Calculated properties

WC gives the orthorhombic Cu$_{4}$Pt$_{2}$Co(100) surface (space group Immm, #71) (6.7 Å film) (remark: doubtful: it includes the strain energy of another functional's geometry) a surface energy of 2.29 J/m2. HISS gives tetragonal AlAuTi (space group I4mm, #107) a density of states within about 0.4 eV of the Fermi level of 0.357 states/eV per atom.